Compound & System & Functional & Remark & a-axis soft-mode frequency [cm-1] & Soft-mode frequency along the b axis [cm-1] & Soft-mode frequency (E ∥ c) [cm-1] & Soft-mode fraction of the ionic dielectric constant along a & Fractional soft-mode contribution to ε_ion along b & Proportion of the ionic dielectric response along c arising from the soft phonon \\
\hline
rutile TiO2 supercell (16 formula units) containing 1 oxygen vacancy and 2 Al substituting for Ti & lowest arrangement found, (101) film at 0% biaxial strain, space group Fmm2, the ideal rutile cell's axes & r2SCAN+rVV10 & this method missed its lab check; functionals give different space groups; for one orientation of the dopants; the cell is polar, so this may be a frozen ferroelectric's response; r2SCAN+rVV10 missed a lab check of how strain shifts anatase's soft mode; undoped rutile TiO2 comes out much too soft & 80 & 80 & 34 & 0.47 & 0.47 & 0.83 \\